Calculated properties

1. monoclinic Sr₂SiF₈ (C2/m), +3% strain applied along the [001] axis: r2SCAN min. optical phonon freq. at Γ (imag. as negative) 75.49 cm^-1